C14H15FeNO2 (P21) was studied in DFT-HSE06, where its calculated smallest direct gap equals 4.62 eV and its calculated fundamental gap including spin–orbit effects equals 4.58 eV. Within DFT-HSE06, Ba4BiS2 (Cmcm) is found to have a calculated smallest direct gap of 0.33 eV. Li3FeH7 (Cm) was studied in DFT-HSE06, where its calculated smallest direct gap equals 4.44 eV and its calculated fundamental gap including spin–orbit effects equals 4.39 eV. GaNaRb$_{2}$As$_{2}$ (#72) was studied in DFT-HSE06, where its calculated smallest direct gap equals 1.62 eV and its calculated fundamental gap including spin–orbit effects equals 1.56 eV. Within DFT-HSE06, Pb$_{3}$CaBr$_{8}$ (#166) is found to have a calculated smallest direct gap of 3.46 eV, a calculated fundamental gap including spin–orbit effects of 2.89 eV and a calculated smallest direct gap including spin–orbit coupling (SOC) of 2.89 eV. ZrP2S6 (P42/m) was studied in DFT-HSE06, where its calculated smallest direct gap equals 2.83 eV and its calculated fundamental gap including spin–orbit effects equals 2.49 eV. Within DFT-HSE06, RhTlNa$_{2}$Cl$_{6}$ (#146) is found to have a calculated smallest direct gap of 3.17 eV, a calculated fundamental gap including spin–orbit effects of 2.94 eV and a calculated smallest direct gap including spin–orbit coupling (SOC) of 3.12 eV. WMg$_{2}$CuO$_{6}$ (#1) was studied in DFT-HSE06, where its calculated smallest direct gap equals 3.12 eV and its calculated fundamental gap including spin–orbit effects equals 3.08 eV. RbICl$_{4}$ (#140) was studied in DFT-HSE06, where its calculated smallest direct gap equals 3.51 eV, its calculated fundamental gap including spin–orbit effects equals 3.37 eV and its calculated smallest direct gap including spin–orbit coupling (SOC) equals 3.41 eV. Within r2SCAN+U, FeZnGeO$_{4}$ (#91) is found to have a calculated smallest direct gap of 1.16 eV. Within DFT-HSE06, Bi$_{14}$O$_{24}$S (#8) is found to have a calculated smallest direct gap of 3.95 eV, a calculated fundamental gap including spin–orbit effects of 3.56 eV and a calculated smallest direct gap including spin–orbit coupling (SOC) of 3.59 eV. C$_{7}$H$_{7}$LiO$_{4}$ (#14) was studied in DFT-HSE06, where its calculated smallest direct gap equals 4.26 eV and its calculated fundamental gap including spin–orbit effects equals 4.26 eV. Within r2SCAN+rVV10, ZnAgCsCl$_{4}$ (#11) is found to have a calculated smallest direct gap of 3.56 eV. OsCs$_{2}$Br$_{5}$Cl (#107) was studied in DFT-HSE06, where its calculated smallest direct gap equals 1.48 eV. Within DFT-HSE06, Li2V2SeS3 (P3m1) is found to have a calculated smallest direct gap of 1.51 eV. Sn$_{2}$LiNa$_{3}$O$_{6}$ (#12) was studied in DFT-HSE06, where its calculated smallest direct gap equals 4.72 eV, its calculated fundamental gap including spin–orbit effects equals 4.59 eV and its calculated smallest direct gap including spin–orbit coupling (SOC) equals 4.71 eV. C14H12CuN8S2 (C2/c) was studied in DFT-HSE06, where its calculated smallest direct gap equals 3.25 eV. UK$_{2}$OSe$_{3}$ (#71) was studied in DFT-HSE06, where its calculated smallest direct gap equals 1.21 eV, its calculated fundamental gap including spin–orbit effects equals 0.87 eV and its calculated smallest direct gap including spin–orbit coupling (SOC) equals 0.87 eV. Within r2SCAN+rVV10, C12H14CdN4O6 (P-1) is found to have a calculated smallest direct gap of 2.95 eV. RbCeCdTe3 (Cmcm) was studied in DFT-HSE06, where its calculated smallest direct gap equals 2.44 eV. RuNiSe$_{4}$ (#14) was studied in DFT-r2SCAN, where its calculated smallest direct gap equals 0.31 eV. ScBeTlS$_{3}$ (#63) was studied in DFT-HSE06, where its calculated smallest direct gap equals 2.76 eV, its calculated fundamental gap including spin–orbit effects equals 2.46 eV and its calculated smallest direct gap including spin–orbit coupling (SOC) equals 2.75 eV. Bi$_{2}$SiO$_{5}$ (#15) was studied in DFT-r2SCAN, where its calculated smallest direct gap equals 3.53 eV and its calculated fundamental gap including spin–orbit effects equals 2.99 eV. Within GW (G0W0@r2SCAN), B1 InN is found to have a calculated smallest direct gap of 1.63 eV, a Z$_{VBM}$ of 0.76, a Z(CBM) of 0.81, a calculated fundamental gap including spin–orbit effects of 0.86 eV and a calculated smallest direct gap including spin–orbit coupling (SOC) of 1.61 eV. Experiment gives InN (P63mc) a band gap of 0.7 eV (approximate).